Simulation summary

[r2SCAN+rVV10] rhombohedral SnTeY2 (space group R-3m): mean imaginary part of the interband dielectric function from 800 to 2500 nm = 14
[DFT-r2SCAN] tetragonal Ta2W3 (space group P4/mmm): mean imaginary part of the interband dielectric function from 800 to 2500 nm = 27
[r2SCAN+rVV10] LaIn2SnTe4 (space group P2/m): mean imaginary part of the interband dielectric function from 800 to 2500 nm = 9.6
[DFT-r2SCAN] cubic GaMgScY (space group F-43m): mean imaginary part of the interband dielectric function from 800 to 2500 nm = 24
[DFT-r2SCAN] hexagonal TaV2 (space group P63/mmc): mean imaginary part of the interband dielectric function from 800 to 2500 nm = 48
[DFT-r2SCAN] orthorhombic Ir3Ni (space group Cmmm): mean imaginary part of the interband dielectric function from 800 to 2500 nm = 73
[DFT-r2SCAN] monoclinic P4Rh7Sc3 (space group C2/m): mean imaginary part of the interband dielectric function from 800 to 2500 nm = 30
[DFT-r2SCAN] tetragonal BRh4Y2Zn2 (space group I4/mmm): mean imaginary part of the interband dielectric function from 800 to 2500 nm = 29